Computed values

HISS gives S on O's site next to a vacancy of O in monoclinic HfO2 (space group P21/c) (on the O site with 3 Hf neighbours at a mean 2.08 Å and the O site with 3 Hf neighbours at a mean 2.08 Å, net spin 0 μB at charge +2 and 1 μB at charge +1, in a metastable form at charge +1) (remark: it has rearranged away from the named sites; such values missed their lab check) a reorganization energy in charge state +2, from the optimized geometry of charge state +1 of 1.28 eV, a Huang-Rhys parameter for charge state +2, from the relaxed geometry of charge state +1 of 49, an effective mode energy in charge state +2, one-dimensional +2/+1 configuration coordinate of 22 meV, a reorganization energy in charge state +1, from the optimized geometry of charge state +2 of 1.07 eV, a Huang-Rhys parameter for charge state +1, from the relaxed geometry of charge state +2 of 41 and an effective mode energy in charge state +1, one-dimensional +2/+1 configuration coordinate of 21 meV.
PW6B95-D3(BJ)//ωB97X-D3(BJ) gives a reaction intermediate along the gas-phase insertion pathway from NbF5 and SiHCl to Nb(SiHClF)F4 (singlet spin state, has both the bonds the reaction breaks and those it forms, lies off the path) (remark: not checked against measurements) an enthalpy change from the free reactants at 298 K of -90.3 kJ mol⁻¹.
r2SCAN+rVV10//rev-vdW-DF2 predicts that Ni(dmap)2 adsorbed on Al/Ni-terminated NiAl(110) precovered with 7.3 CH3 per nm² (1.64 nm² cell, dmap: 1-dimethylamino-2-propoxide) (remark: the same calculation in rev-vdW-DF2 missed its lab check on clean surfaces; it binds differently on the clean surface) has a change in adsorbate binding energy from the clean surface (positive = weakened, negative = strengthened) of 1.65 eV.
ωB97M-V/SMD//B3LYP-D4 predicts that HF2⁻-induced splitting of Si(OH)2F-OSi(OH)3 (SiO2 model cluster) at its Si–O bond under aqueous conditions (4 additional explicit H₂O, etchant at 1 mol L⁻¹, associative reaction path) (remark: this method missed its lab check; the vibrations don't confirm a saddle) has an overall free-energy barrier ΔG‡ (25 °C, largest climb from the reactants or any earlier minimum) of 32.4 kJ mol⁻¹, a lg(k/s⁻¹) per bond from Eyring theory at 25 °C and c(etchant) = 1 mol/L of 7.1 and a log10 k_Eyring (second order, per bond, k in L mol⁻¹ s⁻¹, dilute limit, 25 °C) of 7.6.
LAK on r2SCAN geometries gives the 4H polytype of SiC (P6₃mc) with manganese substituted for 2.78% of its silicon atoms (1.3×10²¹ dopants per cm³) (ordered neutral k-site dopants, 4 C neighbors, undoped-host lattice (r2SCAN), site sym. 3m, w/o SOC) (remark: not checked against measurements; another form is close in energy, and other methods may prefer it) a theoretical mean energy of the second-lowest majority-spin Mn d level in the gap above the valence band edge of 1.72 eV, a theoretical bottom of the second-lowest majority-spin Mn d level in the gap (above the valence band edge) of 1.65 eV, a theoretical top of the second-lowest majority-spin Mn d level in the gap (above the valence band edge) of 1.80 eV, an occupation of the second-lowest majority-spin Mn d level in the band gap of 0.0 % and a share on Mn of the second-lowest majority-spin Mn d level in the gap of 52 %.
HSE06 predicts that a dangling bond on a Si atom with two Si-Ge bonds and one Si-Si bond near the interface of a HfO2/SiO2 gate stack on Si0.75Ge0.25(001) pseudomorphically strained to Si (0.6 Å into the Si0.75Ge0.25 from interface 4, the lower (001) face of Si0.75Ge0.25 against SiO2, total charge 0, reaction: Si• + HF → Si-F + H) (remark: one path at one site in one model; not checked against measurements) has a reaction energy ΔEr with non-interacting reactants and non-interacting products of 0.60 eV.
LAK on r2SCAN geometries predicts that anatase-phase TiO2 (space group I41/amd) with 3.12% of the Ti atoms replaced by W (9.1×10²⁰ cm⁻³) (neutral dopants in a periodic supercell, undoped r2SCAN lattice parameters, without SOC) (remark: the same calculation in HSE06 missed its lab check) has an electron optical mass (pristine host, rigid-band model, same carrier concentration) of 1.14 m₀ and an unscreened free-carrier plasma energy from rigid filling of the undoped host's conduction bands to the same electron concentration of 1.49 eV.
HSE06 ΔSCF predicts that a C atom (bonded to 3 Si at 1.78 Å; 2.0 Å from the defect's centre; 3.2 Å into the 4H-SiC from the interface at the C face (000-1) of 4H-SiC) at a Si vacancy (charge -3; spin moment 1 μB; 3.8 Å into the 4H-SiC from the interface at the C face (000-1) of 4H-SiC) in a stack of 4H-SiC with SiO2 films on its polar faces (remark: atoms' shifts narrowly missed their lab check; one small model of the interface; the mean of any spin-split line) has a C 1s core-level shift relative to the mean binding energy inside defect-free 4H-SiC of -3.11 eV.
optB86b-vdW on r2SCAN geometries predicts that vanadium-site Ge (Ge_V) in hexagonal VN (vanadium nitride) (space group P-6m2) (element-rich limits at μi = μi(pure element) or where a vacancy formation energy reaches zero, other compounds neglected) (remark: not checked against measurements) has a solution energy of Ge under V-rich conditions, relative to bulk Ge of 5.54 eV and a solution energy of Ge under N-rich conditions, relative to bulk Ge of 2.81 eV.
optB88-vdW on rev-vdW-DF2 geometries predicts that an ordered monolayer of the carboxylic acid C7H5F9O2 (R-COOH → RCOO* + ½ H2, R = 1H,1H,2H,2H-perfluorohexyl) on bare Mo(110) surface (remark: this kind of calculation missed its lab check; at one density or more, a carboxylate has bent over, and binds through its carbon too) has a grafting density giving the lowest per-molecule energy (of 2.38, 2.86 and 3.58) of 2.38 molecules/nm².
RPBE gives diffusion of the pair of substitutional Cl and a vacancy on Si sites along the (112)[1-10] symmetric tilt grain boundary in C11b WSi2 (remark: not checked against measurements) a defect segregation energy with respect to bulk WSi2 (negative = bound) of -2.23 eV.
TASK on r2SCAN geometries predicts that Be-doped InAlP2 (P-4m2, 3.12% of Al sites substituted, 3.4×10²⁰ cm⁻³) (ordered alloy, periodic dopants in charge state q = 0, undoped lattice parameters from r2SCAN, w/o SOC) (remark: not checked against measurements) has an energy of the conduction-band valley on the Γ→Z line at 0.21 of its length relative to the CB minimum, undoped host of 0.109 eV, a change upon doping in the energy offset from the CBM of the conduction valley at fractional position 0.21 on the path from Γ to Z of -0.008 eV, a R-valley energy referenced to the CBM in the undoped host of 0.103 eV and a variation with doping of Ec,R − E_CBM of -0.019 eV.
LAK on r2SCAN geometries gives the 102 O atoms in amorphous 3:2:1 indium-gallium-zinc oxide (sample 8, generated by quenching, no defect introduced) (remark: such values missed their lab check; a learned potential made the glass) an average magnitude of the ¹⁷O quadrupole coupling constant C_Q over all O atoms of 3.47 MHz, an average magnitude of C_Q(¹⁷O) for the 51 O atoms bonded to 3 metals of 4.51 MHz and an average magnitude of C_Q(¹⁷O) for the 51 O atoms bonded to 4 metals of 2.43 MHz.
PBEsol gives the C54 TiSi2(001)/wurtzite AlN(000-1) (N-terminated) coincidence interface with C at a substitutional Si site (area per solute 0.79 nm², commensurate at 4:9 surface cells, twist angle of 0.1°, in-plane strains of 2.5% and 1.9% in AlN, lattice axes labelled a < b < c) (remark: the same calculation in r2SCAN missed its lab check; an idealized interface, with no sites tried inside the AlN; a lower, rearranged form isn't counted; the conductor would break within itself first; the fracture surfaces are metastable) a Rice-Wang change in work of separation per solute atom, solute on the TiSi2 fracture surface (negative if embrittling) of -0.81 eV.
LAK on r2SCAN geometries gives an In atom (bonded to 6 O; 2.83 Å from the defect) at interstitial H (charge -1; as H on metal; nearest metals Ga at 1.8 Å, In at 1.9 Å, Ga at 2.6 Å, In at 2.8 Å and Zn at 3.5 Å) in a-InGaZnO4 (cooling rate 3 K/ps) (remark: such values missed their lab check, which had only other elements; a learned potential made the glass; usually not the lowest form at this charge; includes a lasting rearrangement of the glass) a ¹¹⁵In quadrupolar coupling constant C_Q of -291 MHz.
r2SCAN ΔSCF on HSE06 geometries gives an O atom (bonded to 1 H at 0.96 Å, 1 In at 2.14 Å and 1 Zn at 2.26 Å; bonded to the added H; 4.7 Å into the amorphous InGaZnO4 from the interface) at C on O's site with added H (charge +5; 2.7 Å into the amorphous InGaZnO4 from the interface) in a stack of amorphous Al2O3 film on amorphous InGaZnO4 (remark: atoms' shifts narrowly missed their lab check; one small model of the interface; includes a wider rearrangement of the stack; atoms move off their sites) an O 1s core-level shift (CLS) referenced to the same atom in the defect-free cell of 2.25 eV.